Simulation summary

Hf2CS MAX phase (space group P63/mmc) by optB88-vdW => mean atomic volume 14.9 Å³ per atom
spinel CuAl5S8 by r2SCAN meta-GGA => mean atomic volume 17.6 Å³ per atom